Computed values

Al$_{3}$InPAs$_{3}$ (space group Amm2)
functional: r2SCAN
remark: doubtful: it includes the strain energy of another functional's geometry
energy of mixing from In4PAs3 and Al4PAs3 in the Amm2 structure: 9.305 meV/atom